Computed values

SevenNet-0 (machine-learned potential) gives Fe2PtNi (No. 47) an energy of formation of -0.07 eV per atom.
DFT (LDA) predicts that a freestanding sheet of Ga4Te2SeS has an ionization potential of 5.61 eV.
WC gives ZnCd5Te6 (No. 157) (under biaxial strain of +1% in the (0001) plane) an energy relative to the unstrained cell of 1.584 meV/atom and a mean in-plane stress, positive in tension of 0.758 GPa.
DFT-PBEsol predicts that Cr2VWMn4 (No. 166) has an energy of formation of -0.02 eV per atom.
DFT-r2SCAN predicts that Hf3ZrTi2N6 (No. 2) (under biaxial strain of -0.8% in the (001) plane) has a volume of 10.9 Å³ per atom.
PW91 gives Sn3PtS7Se (No. 160) (uniaxial strain ∥ [0001]: +0.5%) a hole mass (harmonic mean over directions) of 0.923 m_e.
DFT-r2SCAN predicts that Sn2Ge5Si5 (No. 1) (shear strain of +1.5% between the [010] and [001] directions) has an energy relative to the unstrained cell of 0.708 meV/atom and a shear stress of 0.617 GPa.
PET-OMAD-S+D3(BJ) (machine-learned potential) gives KLi4NbO5 (No. 2) (+3% biaxial strain in (001), no Poisson relaxation) an energy relative to the unstrained cell of 12.96 meV/atom and a mean in-plane stress, positive in tension of 6.253 GPa.
DFT-PBEsol predicts that Hf3TiN4 (Pm-3m) has an energy of formation of -1.87 eV per atom.
HSE06@PBE predicts that a sheet of GaS (-0.5% uniaxial strain in its plane, at right angles to a shortest lattice vector) has a theoretical smallest direct gap of 3.380 eV.
DFT-PBEsol gives BaSrZr2O6 (No. 38) (uniaxial strain ∥ [010]: -0.75%) a theoretical band gap of 3.18 eV.
PET-OMAD-S (machine-learned potential) gives CdZrH6 (No. 166) a volume of 7.4 Å³ per atom.
DFT-r2SCAN gives PbSi4CGe4 (No. 44) a volume of 20.6 Å³ per atom.
r2SCAN+rVV10 predicts that ReSSe (No. 160) (remark: doubtful: it includes the strain energy of another functional's geometry) has an energy of formation of -0.24 eV per atom.
optB88-vdW gives delafossite CuRhO2 a hole mass (harmonic mean over directions) of 2.087 m_e.
When HfO2 (monoclinic, P21/c) is measured, the band gap is 5.7 eV. AM05 predicts that hafnium dioxide (No. 137) has a theoretical band gap of 4.60 eV.